First-principles data

| Compound | Space group | Method | Bulk over shear modulus | Longitudinal sound speed [km/s] | Transverse sound speed [km/s] | Mean sound speed [km/s] | Debye temperature [K] | Minimum lattice thermal conductivity [W/(m K)] |
|---|---|---|---|---|---|---|---|---|
| AlBa2S4 | P-1, No. 2 | r²SCAN+rVV10 | 2.11 | 4.24 | 2.28 | 2.55 | 253 | 0.54 |